thermal ALD of ZrAl3 on Al-terminated D023-ZrAl3(110) from Zr(N(CH3)2)4, then AlI3, then H2, doses: 10 Pa for 2 s then 100 Pa for 10 s then 100 Pa for 10 s, with 5 s purges
functional: a mean-field microkinetic model on RPBE//rev-vdW-DF2 (worse than guessing on published processes)
remark: this model missed its lab check; growth from the precursor alone may be false; the model has no sink for the precursor's carbon, so any that stays limits growth; saturation is unsure, as dense layers rebuild the surface; etching; that may be false, as this functional puts deposition too far uphill; the amount may depend on the film's assumed reach; etching may be this functional's error
net Al growth per cycle (300 °C): -11 atoms/nm²
net Zr growth per cycle (300 °C): -3.8 atoms/nm²
net Al growth per cycle (400 °C): -11 atoms/nm²
net Zr growth per cycle (400 °C): -3.8 atoms/nm²

gaseous PI2, name: phosphorus diiodide
functional: binary-encounter-Bethe (BEB) theory on G0W0 levels//ωB97X-D3(BJ)
remark: not checked against measurements
total electron-impact ionization cross section at 10 eV: 0.320 Å²
total electron-impact ionization cross section at 12 eV: 1.91 Å²
total electron-impact ionization cross section at 15 eV: 4.95 Å²
total electron-impact ionization cross section at 20 eV: 8.79 Å²
total electron-impact ionization cross section at 30 eV: 13.1 Å²
total electron-impact ionization cross section at 50 eV: 15.2 Å²

Rh (space group Fm$\bar{3}$m, #225), S randomly substituted for Rh, 5.8 defects per 100 lattice sites, static lattice, directionally averaged
functional: LDA + Kubo-Greenwood on PBEsol geometries
remark: many defects may have changed form on relaxing
residual resistivity: 24.6 μΩ cm
residual resistivity per defect concentration: 4.3 μΩ cm per % of sites

cubic Y$_2$O$_3$, zirconium-on-yttrium substitution (Zr$_{Y}$), charge 0, spin 1/2, on the Y site with 6 O at a mean 2.28 Å, about C3 symmetry, nucleus: O with 4 Y at 2.25 to 2.32 Å, 5.75 Å from the atom with the most spin, mean of 3 alike
functional: r2SCAN on HSE06 geometries
quadrupole coupling eQVzz/h of ¹⁷O: -1.09 MHz
net spin on the atom (in its Voronoi cell): 0.002 electrons